First-principles data

Formula  Theory  Remark  Activation barrier from reactants adsorbed at infinite separation [eV]
Mo(110) surface reaction step MoBr<sub>4</sub>(s) + BH<sub>2</sub>(s) → MoBr<sub>3</sub>(s) + BH<sub>2</sub>Br(s), with (s) denoting an adsorbed surface species  RPBE//rev-vdW-DF2  only an estimate, as no saddle converged; a reactant or product has no intact minimum; further bonds break past the saddle  0.63
surface reaction Ru(CH<sub>2</sub>CHCHCH<sub>2</sub>)(ads) + O(ads) → Ru(CH<sub>2</sub>CHCHCH)(ads) + OH(ads) on Ru(10-15)  RPBE//rev-vdW-DF2  -  1.80